Computed values

Within r2SCAN, a hole trapped by its own lattice distortion in Mg2ZnSeS2 (#36) is found to have an E_trap of 0.20 eV, an Et − Ev of 1.26 eV, an energy cost of the lattice distortion of 1.06 eV and a hopping energy barrier E_hop of 0.13 eV.
Within r²SCAN+rVV10, electron self-trapping in InSiS3 (#12) (remark: no self-trapped carrier was found) is found to have an E_trap of 0.00 eV.
Within r2SCAN, a hole trapped by its own lattice distortion in hexagonal delafossite YCuO2 is found to have an E_trap of 0.19 eV, an Et − Ev of 0.70 eV and an energy cost of the lattice distortion of 0.51 eV.
Within r2SCAN, a hole trapped by its own lattice distortion in SrGeO3 (#2) is found to have an E_trap of 0.95 eV, an Et − Ev of 2.22 eV and an energy cost of the lattice distortion of 1.27 eV.
A self-trapped electron in MoSeS (P-3m1) was studied in r²SCAN+rVV10 (remark: no self-trapped carrier was found), where its E_trap equals 0.00 eV.
Within r²SCAN+rVV10, electron self-trapping in CdAl4Sb4S (#160) (remark: no self-trapped carrier was found) is found to have an E_trap of 0.00 eV.
Electron self-trapping in GaO (#92) was studied in r2SCAN, where its E_trap equals 0.31 eV, its Ec − Et equals 1.68 eV, its energy cost of the lattice distortion equals 1.37 eV and its hopping energy barrier E_hop equals 0.31 eV.
Within r²SCAN+rVV10, a self-trapped hole in WO(P2O7) (C2/m) is found to have an E_trap of 1.05 eV, an Et − Ev of 2.52 eV, an energy cost of the lattice distortion of 1.47 eV and a hopping energy barrier E_hop of 0.11 eV.
A self-trapped hole in MgCN2 (R-3m) was studied in r2SCAN, where its E_trap equals 0.18 eV, its Et − Ev equals 1.34 eV, its energy cost of the lattice distortion equals 1.16 eV and its hopping energy barrier E_hop equals 0.06 eV.
A hole trapped by its own lattice distortion in InAlSb2 (#160) was studied in r²SCAN+rVV10 (remark: no self-trapped carrier was found), where its E_trap equals 0.00 eV.
Within r2SCAN, electron self-trapping in RbLuO2 (#166) (remark: no self-trapped carrier was found) is found to have an E_trap of 0.00 eV.
Electron self-trapping in BaBi2O4 (#12) was studied in r²SCAN+rVV10 (remark: no self-trapped carrier was found), where its E_trap equals 0.00 eV.
Within r²SCAN+rVV10, a hole trapped by its own lattice distortion in Tl3SbS3 (#160) (remark: no self-trapped carrier was found) is found to have an E_trap of 0.00 eV.
A hole trapped by its own lattice distortion in Sr2Hf3O8 (#12) was studied in r2SCAN, where its E_trap equals 0.79 eV, its Et − Ev equals 2.23 eV and its energy cost of the lattice distortion equals 1.44 eV.
A hole trapped by its own lattice distortion in Ba2ZnO3 (#15) was studied in r2SCAN, where its E_trap equals 0.38 eV, its Et − Ev equals 0.93 eV and its energy cost of the lattice distortion equals 0.55 eV.
Within r²SCAN+rVV10, a hole trapped by its own lattice distortion in YGaS3 (#40) is found to have an E_trap of 0.09 eV, an Et − Ev of 0.60 eV and an energy cost of the lattice distortion of 0.51 eV.
Electron self-trapping in LiNbO2 (#160) was studied in r2SCAN (remark: no self-trapped carrier was found), where its E_trap equals 0.00 eV.
Electron self-trapping in RbNa2TmF6 (#146) was studied in r2SCAN (remark: no self-trapped carrier was found), where its E_trap equals 0.00 eV.
Electron self-trapping in ZnInAsTe (#160) was studied in r²SCAN+rVV10 (remark: no self-trapped carrier was found), where its E_trap equals 0.00 eV.
A hole trapped by its own lattice distortion in chalcopyrite AgAlTe2 was studied in r²SCAN+rVV10 (remark: no self-trapped carrier was found), where its E_trap equals 0.00 eV.
Electron self-trapping in LuTaO4 (#88) was studied in r2SCAN, where its E_trap equals 0.82 eV, its Ec − Et equals 1.93 eV, its energy cost of the lattice distortion equals 1.11 eV and its hopping energy barrier E_hop equals 0.31 eV.
Within r2SCAN, a self-trapped electron in BaSi2P2 (P42mc) (remark: no self-trapped carrier was found) is found to have an E_trap of 0.00 eV.
Within r2SCAN, a hole trapped by its own lattice distortion in GaAlP2 (#115) (remark: no self-trapped carrier was found) is found to have an E_trap of 0.00 eV.
A self-trapped hole in SrLaSbTe (R3m) was studied in r²SCAN+rVV10 (remark: no self-trapped carrier was found), where its E_trap equals 0.00 eV.
A self-trapped electron in BaSr2O3 (Immm) was studied in r2SCAN (remark: no self-trapped carrier was found), where its E_trap equals 0.00 eV.
A self-trapped electron in HgCdS2 (Pna21) was studied in r²SCAN+rVV10 (remark: no self-trapped carrier was found), where its E_trap equals 0.00 eV.
Within r2SCAN, electron self-trapping in Ba2Si3O8 (#4) (remark: no self-trapped carrier was found) is found to have an E_trap of 0.00 eV.
Within r²SCAN+rVV10, a hole trapped by its own lattice distortion in Zn2TeSe (#160) (remark: no self-trapped carrier was found) is found to have an E_trap of 0.00 eV.
Within r2SCAN, a self-trapped electron in CuSi2P3 (Cc) (remark: no self-trapped carrier was found) is found to have an E_trap of 0.00 eV.
A self-trapped hole in Ag2HfF6 (P-62m) was studied in r2SCAN, where its E_trap equals 1.34 eV, its Et − Ev equals 2.85 eV, its energy cost of the lattice distortion equals 1.51 eV and its hopping energy barrier E_hop equals 0.51 eV.
Electron self-trapping in MgGa2Se2S2 (#166) was studied in r²SCAN+rVV10 (remark: no self-trapped carrier was found), where its E_trap equals 0.00 eV.
A hole trapped by its own lattice distortion in kieserite (MgSO4·H2O) was studied in r2SCAN, where its E_trap equals 0.91 eV, its Et − Ev equals 2.28 eV and its energy cost of the lattice distortion equals 1.37 eV.